First-principles data

When the cleavage of the Si–Ge bond by aqueous HF2⁻ in the SiF3-Ge(GeH3)3 cluster model of SiGe (3 additional explicit water molecules, 1 M etchant, associative mechanism) is calculated with ωB97M-V/SMD//B3LYP-D4 (remark: this method missed its lab check; in ωB97M-V/SMD it lies below a neighboring minimum, so is no barrier from that side), the Gibbs free energy of the fourth transition state (H transfer) relative to the separated reactants at 25 °C is -19.6 kJ/mol.
When the Hf–O scission reaction between H3PO4 and a water-solvated hafnium silicate cluster (HfF3-OSi(OH)3) (3 additional explicit waters, etchant concentration 1 mol/L, via initial coordination of the entering group to the metal) is calculated with LC-ωPBE-D3(BJ)/SMD//B3LYP-D4 (remark: this method missed its lab check; includes the metal's uptake of water; the metal may hold too few waters; forms with a further bridge, which can be much lower, were left out), the free energy of the Hf–O bond-breaking transition state TS4 relative to the isolated reactants at 25 °C is -56.5 kJ/mol.
When the aqueous oxidation of the Si-H bond of SiH2(NH2)-H (a cluster model of hydrogen-rich nitride or polysilazane) by HO2⁻ (3 further explicit waters, etchant at 1 mol/L, multistep oxidation) is calculated with DLPNO-CCSD(T)/CBS//B3LYP-D4 plus ωB97M-V/SMD solvation (remark: this method missed its lab check), the Gibbs energy of the fourth transition state relative to the separated reactants (H-O forms, Si-H breaks and O-O breaks, 25 °C) is 38.0 kJ/mol and the relative Gibbs energy of the post-reaction complex (25 °C, separated reactants as zero) is -452.8 kJ/mol.
We ran PBE0-D3(BJ)/SMD//B3LYP-D4 on the cleavage of the Si–N bond by aqueous OH⁻ in the SiF3-NHCH3 cluster model of SiCN (3 additional explicit water molecules, 1 M etchant, associative mechanism) (remark: this method missed its lab check) and found that its free energy of the Si–N bond-breaking transition state TS4 relative to the isolated reactants at 25 °C is -51.1 kJ/mol and its relative Gibbs energy of the post-reaction complex (25 °C, separated reactants as zero) is -102.0 kJ/mol.
We ran ωB97M-V/SMD//B3LYP-D4 on hydrolysis of the Si–N bond in the silicon nitride cluster model SiF3-N(SiH3)2 by water in aqueous solution (associative route in pure H₂O, 4 explicit waters in addition to the reactants) (remark: this method missed its lab check) and found that its free energy of the Si–N bond-breaking transition state TS4 relative to the isolated reactants at 25 °C is 12.4 kJ/mol and its relative Gibbs energy of the post-reaction complex (25 °C, separated reactants as zero) is -18.6 kJ/mol.
When the cleavage of the Si–N bond by aqueous H2F3⁻ in the Si(CH3)2(NH2)-NHSiH3 cluster model of SiCN (3 additional explicit water molecules, 1 M etchant, associative mechanism) is calculated with ωB97M-V/SMD//B3LYP-D4 (remark: this method missed its lab check; in ωB97M-V/SMD it lies below a neighboring minimum, so is no barrier from that side), the free energy of the Si–N bond-breaking transition state TS4 relative to the isolated reactants at 25 °C is -24.3 kJ/mol.
When the cleavage of the Sn–O bond by aqueous HF2⁻ in the Sn(OH)3-OSn(OH)3 cluster model of SnO2 (6 additional explicit waters, etchant concentration 1 mol/L, via initial coordination of the entering group to the metal) is calculated with PBE0-D3(BJ)/SMD//B3LYP-D4 (remark: this method missed its lab check; no saddle was found, so a constrained structure stands in for it; includes the metal's uptake of water; the metal may hold too few waters; forms with a further bridge, which can be much lower, were left out), the free energy of the Sn–O bond-breaking transition state TS4 relative to the isolated reactants at 25 °C is -86.5 kJ/mol.
When the aqueous cleavage of the Si-O bond of SiF3-OAl(OH)3⁻ (a cluster model of a silicate of Al) by HF with H3O⁺ (explicit solvation by 3 extra waters, 1 molar etchant in preassociated form, associative channel) is calculated with PBE0-D3(BJ)/SMD//B3LYP-D4 (remark: this method missed its lab check; in ωB97M-V/SMD it lies below a neighboring minimum, so is no barrier from that side; includes the metal's uptake of water; the metal may hold too few waters; forms with a further bridge, which can be much lower, were left out), the Gibbs free energy of the fourth transition state (H transfer) relative to the separated reactants at 25 °C is -32.1 kJ/mol.
When the Si–N bond-breaking reaction between H3PO4 and Si(NH2)2(OH)-NHSiH3 (silicon nitride in the cluster approximation) under aqueous conditions (1 further explicit water, etchant at 1 mol/L, associative path) is calculated with ωB97M-V/C-PCM//B3LYP-D4 (remark: this method missed its lab check; no saddle was found, so a constrained structure stands in for it), the free energy of the Si–N bond-breaking transition state TS4 relative to the isolated reactants at 25 °C is -29.2 kJ/mol.
We ran PBE0-D3(BJ)/SMD//B3LYP-D4 on the silicon nitride wet-etch step in which aqueous H3O⁺ breaks the Si-N bond of the model cluster SiF3-NHSiH3 by acid hydrolysis (6 additional explicit water molecules, 1 M etchant, associative mechanism) (remark: this method missed its lab check; no saddle was found, so a constrained structure stands in for it) and found that its free energy of the Si–N bond-breaking transition state TS4 relative to the isolated reactants at 25 °C is 5.4 kJ/mol.
We ran PBE0-D3(BJ)/SMD//B3LYP-D4 on silicon–oxygen bond rupture by F⁻ in water for the SiF3–OAl(OH)2(H2O) cluster representing aluminum silicate (3 additional explicit water molecules, 1 M etchant, associative mechanism) (remark: this method missed its lab check; in ωB97M-V/SMD it lies below a neighboring minimum, so is no barrier from that side; includes the metal's uptake of water; the metal may hold too few waters; forms with a further bridge, which can be much lower, were left out) and found that its Gibbs free energy of the fourth transition state (H transfer) relative to the separated reactants at 25 °C is -24.0 kJ/mol.
We ran ωB97M-V/C-PCM//B3LYP-D4 on the cleavage of the In–O bond by aqueous HF2⁻ in the InF2(H2O)-OIn(OH)2(H2O) cluster model of In2O3 (3 additional explicit waters, etchant concentration 1 mol/L, via initial coordination of the entering group to the metal) (remark: this method missed its lab check; includes the metal's uptake of water; the metal may hold too few waters; forms with a further bridge, which can be much lower, were left out) and found that its free energy of the In–O bond-breaking transition state TS4 relative to the isolated reactants at 25 °C is -89.3 kJ/mol and its relative Gibbs energy of the post-reaction complex (25 °C, separated reactants as zero) is -112.7 kJ/mol.